First-principles data

[SevenNet-0 (machine-learned potential)] rhombohedral MnSe in R3̄m, #166, biaxial ε_∥ = +2%, (112̄0) plane: highest Γ-point phonon frequency of the simulation cell = 192.3 cm-1, strain energy E_s = 6.455 meV atom⁻¹, average in-plane stress (σ_xx + σ_yy)/2 (tensile > 0) = 2.514 GPa
[SevenNet-l3i5 (machine-learned potential)] B2 CdAu in Pm3̄m, #221: highest Γ-point phonon frequency of the simulation cell = 98.14 cm-1
[MACE-MPA-0 (machine-learned potential)] cubic HgMnF₄ in P4̄3m, #215: highest Γ-point phonon frequency of the simulation cell = 482.6 cm-1
[DFT-PBEsol] tetragonal SrCl₂ in P4₂/mnm, #136: highest Γ-point phonon frequency of the simulation cell = 230.4 cm-1, energy relative to the Pnnm phase = 0.16 meV atom⁻¹